Computed values

Within r²SCAN, the (100) surface of Au₇CuAl₂ (I4/mmm) (8.3 Å thin film) is found to have a surface energy of 0.95 J/m2.
The (100) surface of Sc₄GeO₈ (C2/m) (15.1 Å thin film) was studied in DFT-LDA (remark: doubtful: it includes the strain energy of another functional's geometry), where its surface energy equals 1.19 J/m2.
Within r²SCAN, the neutral Sc self-interstitial (Scᵢ) in Sc₃Cu₆Ga₅ (C2/m) (28 atoms/cell) is found to have a largest shift of a host atom of 0.660 Å.
InAl2P2Sb (I-4m2) was studied in r²SCAN, where its formation energy equals -0.41 eV/atom.
The (010) surface of Sr3Au2Ga4 (C2/m) (9.0 Å film) was studied in HSE, where its calculated band gap equals 0.00 eV.
V₄Rh (C2/m) was studied in r²SCAN+SOC (remark: doubtful: it includes the strain energy of another functional's geometry), where its formation energy equals -0.25 eV/atom.
Within PET-OMat-S (machine-learned potential), TiWCo₅RuAl₄ (Pmmm) is found to have a transverse speed of sound in a polycrystal of 3.061 km/s and an elastic Debye temperature of 437.1 K.
Within GGA-PBEsol, Sr substituting for Cs in Cs2NaInH6 (Fm-3m) (1 in 8) (remark: doubtful) is found to have a net spin moment of the cell of 0.229 μB and a largest spin moment on one atom of 0.006 μB.
B₄PAs₂Sb (Cm) was studied in EV93, where its hole mass (harmonic mean over directions) equals 0.253 m_e.
A neutral In vacancy (site 6 of 6) in In6N5As (P3m1) (36-atom cell) was studied in r²SCAN (remark: doubtful: the moment doesn't fit the electron count, so bands are partly filled on this k-mesh), where its net spin moment of the cell equals 1.5 μB and its largest spin moment on one atom equals 0.381 μB.
Within PBEsol+D3(BJ), Ba4Sr4SiGe3 (P-43m) (remark: doubtful: the gap is so narrow that the bands may be inverted) is found to have an electron effective mass of 0.16 m_e.
Within r²SCAN, 1T-PdTe₂ is found to have a density of states within about 0.4 eV of the Fermi level of 0.439 states/eV per atom.
Within HSEsol, Zr on the Nb site (Zr_Nb) (site 1 of 2) in CoNb₃S₆ (P6₃22) (1 of 12 replaced) (remark: doubtful: a missing or small moment may come from starting with too little spin, or none) is found to have a density of states within about 0.4 eV of the Fermi level of 0.196 states/eV per atom.
Within HSE, the (112̄0) surface of Hf₂CSn (R3m) (9.9 Å thin film) is found to have a density of states within about 0.2 eV of the Fermi level of 0.426 states/eV per atom.
The (100) surface of VFePtPd (I4̄m2) (3.8 Å thin film) was studied in HSE12s, where its magnetic moment equals 1.71 μB/atom.
Within HSE12, Hf₃Ta₂S₃Se₇ (P3m1) is found to have a density of states within about 0.4 eV of the Fermi level of 0.242 states/eV per atom.
Within r²SCAN+rVV10, D019 Ni₃Sn is found to have a density of states within about 0.4 eV of the Fermi level of 0.790 states/eV per atom.
Within GGA-PBEsol, the (001) surface of Pt₅Cu₆Zn (Immm) (11.4 Å thin film) is found to have a surface energy of 2.06 J/m2.
Within GGA-PBEsol, a neutral vacancy on the Nb sublattice (V_Nb) (12-fold site) in Nb₆FeAs₂ (P31m) (27 atoms/cell) is found to have a density of states within about 0.4 eV of the Fermi level of 0.696 states/eV per atom.
Within r²SCAN, Ni substituting for Ge in Fe3Ge (Pm-3m) (1 in 8) is found to have a substitution energy of 0.60 eV.
Within HSE, the (110) surface of IrPt8 (I4/mmm) (11.7 Å film) (remark: doubtful: it includes the strain energy of another functional's geometry) is found to have a surface energy of 1.93 J/m2.
The (001) surface of MgSi₂O₅ (Cmcm) (4.8 Å thin film) was studied in HSE, where its mean distance to the nearest neighbour equals 1.661 Å, its distance between the film's outermost nuclei equals 3.938 Å and its shortest distance between two atoms equals 1.548 Å.
The (100) surface of Sn2Ge3C (Imm2) (3.9 Å film) was studied in HSE, where its calculated smallest direct gap equals 1.206 eV.
Ca₄AuBi₃ (P4/mmm) was studied in optB88-vdW, where its density of states within about 0.4 eV of the Fermi level equals 0.328 states/eV per atom.
Within optB86b-vdW, GaAl₅N₆ (P3m1) is found to have a calculated widest gap near the Fermi level of 3.542 eV and a calculated gap between filled and empty levels of 3.542 eV.
Within HSE, Hf₄IrAu (P4/mmm) (remark: doubtful: it includes the strain energy of another functional's geometry) is found to have a formation energy of -0.59 eV/atom.
Within BLYP, a neutral vacancy on the Cu sublattice (V_Cu) in Ba₂CuF₆ (Cmce) (36-atom supercell, referenced to the pure elements) (remark: doubtful: it includes the strain energy of another functional's geometry) is found to have a formation energy of 3.72 eV.
The (110) surface of MgNi₂H₃ (Cmce) (4.0 Å thin film) was studied in r²SCAN, where its distance between the film's outermost nuclei equals 3.216 Å and its shortest distance between two atoms equals 1.573 Å.
Within GGA-PBEsol, TlAlMo₂O₈ (P3̄m1) is found to have a formation energy of -2.11 eV/atom.
Sc10SnSiSe8 (P4/m) was studied in OFR2 (remark: doubtful: it includes the strain energy of another functional's geometry), where its formation energy equals -1.54 eV/atom.
Within r²SCAN, Nb5Sn (C2/m) is found to have a density of states within about 0.4 eV of the Fermi level of 0.803 states/eV per atom.
Fe on the Sb site (Fe_Sb) (site 2 of 3) in SbTe (P3̄m1) (1 of 24 replaced) was studied in rVV10 (remark: doubtful: the moment doesn't fit the electron count, so bands are partly filled on this k-mesh), where its net spin moment of the cell equals 3.748 μB and its largest spin moment on one atom equals 3.179 μB.